Computed values

Mg2CuAl [P63/mmc] by r²SCAN -> formation energy per atom -0.09 eV atom⁻¹
Ti2Ge (11-20) surface [P63/mmc], 13.4 Å thick film by HSE06 -> E_vac − EF 4.28 eV
LaF2I [R-3m], V_I× center, cell size N_atoms = 32 by r2SCAN+D3(BJ) -> M_tot per cell 1 μB, maximum local spin moment 0.093 μB
CaO3 [Aea2] by PBEsol+D3(BJ) (remark: doubtful: it includes the strain energy of another functional's geometry) -> formation energy per atom -1.60 eV atom⁻¹